tetragonal WRbN2F in P4/mmm, No. 123
functional: PET-MAD-S 1.6 (machine-learned potential)
formation energy from the elements: -0.94 eV per atom

orthorhombic ScY2BN4 in Pmm2, No. 25
functional: SCAN
remark: doubtful: it includes the strain energy of another functional's geometry
formation energy from the elements: -1.08 eV per atom

orthorhombic HgCaF4 in Cmmm, No. 65
functional: SevenNet-l3i5 (machine-learned potential)
formation energy from the elements: -2.68 eV per atom

tetragonal ZnPtHf2 in P4mm, No. 99
functional: LDA
remark: doubtful: it includes the strain energy of another functional's geometry
formation energy from the elements: -0.55 eV per atom